DFT results

## a-In–Ga–Zn–O with cation ratio In:Ga:Zn = 4:1:1, O atom (neighbours Zn at 1.96 Å (which has 5 O), In at 2.04 Å (5 O), In at 2.06 Å (6 O); 3.15 Å from the defect) at an O vacancy holding one H (charge -1; as H on metal; the missing O was bonded to 3 In; nearest metals In at 1.4 Å, In at 2.2 Å, In at 2.6 Å, In at 3.6 Å and Ga at 3.8 Å)
r2SCAN ΔSCF results
remark: not checked against measurements; a learned potential made the glass; metals trap two of the electrons, and in HSE06 such forms are almost never as stable as charge +1; includes a lasting rearrangement of the glass; without the cell's charged background, about 0.2 eV higher per unit of positive charge
O 1s core-level binding energy shift relative to the O average in the defect-free film: -0.77 eV

## amorphous InGaZnO4 with 6.9 OH per nm², O atom (in C3H10NOSn; bonded to H and Sn, and to Ga of the surface) of the adsorbed product of the step O-SnMe(NMe2)2* + H2O → O-SnMe(NMe2)(OH)* + HNMe2 (earlier: SnMe(NMe2)3 binds at O-H and loses NMe2 as HNMe2), coverage 0.86 per nm²
HSE06 ΔSCF on r2SCAN+rVV10 geometries results
remark: not checked against measurements; one small patch, and a learned potential made the glass; the surface is metastable, as it has a lower form; the product may have lower forms
XPS chemical shift of O 1s vs. O bonded to 2 H in H<sub>2</sub>O(g): -3.47 eV

## Ga-Zn-O in the amorphous phase (Ga:Zn at. ratio 1:2), O atom (neighbours Ga at 1.87 Å (which has 4 O), Ga at 1.89 Å (4 O), Zn at 2.08 Å (4 O), Zn at 2.10 Å (4 O)), defect-free, melt-quenched sample 7
LAK ΔSCF on r2SCAN geometries results
remark: not checked against measurements; a learned potential made the glass
O 1s core-level binding energy shift relative to the O average in the defect-free film: 0.91 eV

## α-quartz GeO<sub>2</sub>, silicon incorporated on the germanium sublattice complexed with silicon incorporated on the germanium sublattice, charge 0, atom: O with 2 Si at 1.62 to 1.63 Å, 1.6 Å from the defect
HSE06 ΔSCF on r2SCAN geometries results
remark: such values missed their lab check
E<sub>B</sub>(O 1s) − E<sub>B</sub>(O 1s, perfect crystal): 0.26 eV

## α-cristobalite SiO<sub>2</sub>(101) surface with 4.9 single silanol groups per nm², O atom (in C4H10BO2; bonded to B and C; one of 2 alike) of the adsorbed product of the step O-H* + B(OEt)3 → O-B(OEt)2* + EtOH, adsorbate coverage of 0.61 per nm²
PBEsol ΔSCF on r2SCAN+rVV10 geometries results
remark: not checked against measurements; the product may have lower forms
core-level O 1s binding-energy shift (relative to O bonded to B and C in gaseous B(OEt)3): 0.06 eV

## hydroxyl-covered m-HfO<sub>2</sub>(-111) with terminal OH at 2.3/nm², bridging OH at 2.3/nm² and H<sub>2</sub>O at 2.3/nm², O atom (bonded to C; accepting an H bond from O; one of 5 alike) of intact adsorbed Mo(CO)6, adsorbate coverage of 0.76 per nm²
HSE06 ΔSCF on r2SCAN+rVV10 geometries results
remark: not checked against measurements
ΔE<sub>B</sub>(O 1s) vs. O bonded to C in gas-phase molybdenum hexacarbonyl: -0.45 eV

## m-HfO<sub>2</sub>(001) on a-SiO<sub>2</sub>, O atom (bonded to 4 Hf at 2.17 to 2.24 Å; 3.1 Å from the defect's centre; 2.6 Å into the monoclinic HfO2 from the interface) at an O vacancy (charge -1; spin moment 1 μB; 0.8 Å into the monoclinic HfO2 from the interface) in a stack
HSE06 ΔSCF results
remark: atoms' shifts narrowly missed their lab check; one small model of the interface; the mean of any spin-split line
O 1s chemical shift relative to the same atom in the absence of the defect: -0.29 eV

## a-In–Ga–Zn–O with cation ratio In:Ga:Zn = 3:2:1, O atom (neighbours Ga at 1.93 Å (which has 4 O), In at 2.04 Å (4 O), In at 2.22 Å (5 O), Zn at 2.23 Å (5 O); 2.28 Å from the defect) at an O vacancy holding one H (charge -1; as H on metal; the missing O was bonded to 1 In, 2 Ga and 1 Zn; nearest metals Ga at 1.8 Å, Ga at 2.2 Å, In at 2.5 Å, Ga at 3.0 Å and Zn at 3.2 Å)
LAK ΔSCF on r2SCAN geometries results
remark: not checked against measurements; a learned potential made the glass; it may ionize in a larger cell; metals trap two of the electrons, and in HSE06 such forms are almost never as stable as charge +1; includes a lasting rearrangement of the glass; without the cell's charged background, about 0.2 eV higher per unit of positive charge
O 1s core-level binding energy shift relative to the O average in the defect-free film: -0.55 eV

## amorphous Ta2O5 with 4.7 OH per nm², O atom (in C9H21O3Ti; bonded to C and Ti; accepting an H bond from O; one of 3 alike) of the adsorbed product of the step O-H* + Ti(OiPr)4 → O-Ti(OiPr)3* + iPrOH, coverage 0.79 per nm²
r2SCAN ΔSCF on r2SCAN+rVV10 geometries results
remark: not checked against measurements; one small patch, and a learned potential made the glass; the surface is metastable, as it has a lower form; the product may have lower forms
O 1s CLS relative to the O bonded to C and Ti in gas-phase titanium(IV) isopropoxide, Ti(OiPr)4: -0.57 eV
initial-state part of the O 1s shift (relative to O bonded to C and Ti in gaseous Ti(OiPr)4): 0.54 eV
final-state (screening) part of the O 1s shift (relative to O bonded to C and Ti in gaseous Ti(OiPr)4): -1.11 eV

## non-crystalline Hf<sub>0.5</sub>Zr<sub>0.5</sub>O<sub>2</sub> layer over a non-crystalline SiO<sub>2</sub> underlayer, O atom (bonded to 3 Hf at 1.99 to 2.27 Å; 3.3 Å from the defect's centre; 4.3 Å into the amorphous Hf0.5Zr0.5O2 from the interface) at interstitial H (charge -2; spin moment 1 μB; 4.5 Å into the amorphous Hf0.5Zr0.5O2 from the interface) in a stack
HSE06 ΔSCF results
remark: atoms' shifts narrowly missed their lab check; one small model of the interface; the mean of any spin-split line; includes a wider rearrangement of the stack
ΔE<sub>B</sub>(O 1s) referenced to the average line position inside the a-Hf<sub>0.5</sub>Zr<sub>0.5</sub>O<sub>2</sub> layer without the defect: -0.76 eV

## rutile TiO<sub>2</sub>, oxygen-site vacancy complexed with magnesium incorporated on the titanium sublattice, charge 0, atom: O with 2 Ti at 1.85 to 1.87 Å and 1 Mg at 1.94 Å, 1.9 Å from the defect
r2SCAN ΔSCF results
remark: such values missed their lab check
E<sub>B</sub>(O 1s) − E<sub>B</sub>(O 1s, perfect crystal): -0.13 eV
initial-state term of ΔE<sub>B</sub>(O 1s) (defective minus perfect crystal): -0.33 eV
final-state contribution to the O 1s core-level shift relative to the perfect crystal: 0.20 eV

## bare Cu(111), O atom (bonded to C and Si, and to Cu of the surface) of intact adsorbed Si(OEt)4, coverage 0.67 per nm²
r2SCAN ΔSCF on r2SCAN+rVV10 geometries results
remark: not checked against measurements
core-level O 1s binding-energy shift (relative to O bonded to C and Si in gaseous Si(OEt)4, after adding the adsorbate-free surface's work function): -0.01 eV
initial-state part of the O 1s shift (relative to O bonded to C and Si in gaseous Si(OEt)4, after adding the adsorbate-free surface's work function): 2.11 eV
final-state (screening) part of the O 1s shift (relative to O bonded to C and Si in gaseous Si(OEt)4, after adding the adsorbate-free surface's work function): -2.12 eV

## amorphous La2O3 on amorphous HfO2, O atom (bonded to 4 La at 2.25 to 3.15 Å; 6.3 Å from the defect's centre; 4.9 Å into the amorphous La2O3 from the other interface) at an O vacancy (charge +2; 3.5 Å into the amorphous La2O3 from the interface) in a stack
HSE06 ΔSCF results
remark: atoms' shifts narrowly missed their lab check; one small model of the interface; includes a wider rearrangement of the stack
O 1s chemical shift relative to the same atom in the absence of the defect: 0.18 eV

## hydroxylated m-ZrO<sub>2</sub>(-111) slab with 4.5 bridge-bonded OH per nm² of surface, O atom (bonded to H and P; donating an H bond to O; one of 2 alike) of intact adsorbed BuPO3H2, adsorbate coverage of 0.75 per nm²
r2SCAN ΔSCF on r2SCAN+rVV10 geometries results
remark: not checked against measurements; at best metastable, as a reacted form is lower
core-level O 1s binding-energy shift (relative to O bonded to H and P in gaseous BuPO3H2): -2.15 eV
initial-state part of the O 1s shift (relative to O bonded to H and P in gaseous BuPO3H2): -0.59 eV
final-state (screening) part of the O 1s shift (relative to O bonded to H and P in gaseous BuPO3H2): -1.56 eV

## In-Zn-O in the amorphous phase (In:Zn at. ratio 5:1), O atom (of a hydroxyl; neighbours In at 2.23 Å (which has 6 O), In at 2.26 Å (5 O), In at 2.28 Å (5 O); H at 0.984 Å; 0.98 Å from the defect) at interstitial H (charge +1; as a hydroxyl; nearest metals In at 2.4 Å, In at 2.6 Å, Zn at 2.8 Å, In at 2.8 Å and In at 2.8 Å)
LAK ΔSCF on r2SCAN geometries results
remark: a learned potential made the glass; without the cell's charged background, about 0.2 eV higher per unit of positive charge
O 1s core-level binding energy shift relative to the O average in the defect-free film: 2.10 eV

## In-Zn-O in the amorphous phase (In:Zn at. ratio 2:1), O atom (neighbours Zn at 2.06 Å (which has 4 O), In at 2.14 Å (6 O), In at 2.28 Å (6 O), In at 2.28 Å (6 O); 2.49 Å from the defect) at interstitial H (charge -1; as H on metal; nearest metals Zn at 1.7 Å, In at 1.9 Å, In at 2.7 Å, In at 3.1 Å and In at 3.2 Å)
LAK ΔSCF on r2SCAN geometries results
remark: not checked against measurements; a learned potential made the glass; usually not the lowest form at this charge; without the cell's charged background, about 0.2 eV higher per unit of positive charge
O 1s core-level binding energy shift relative to the O average in the defect-free film: -0.73 eV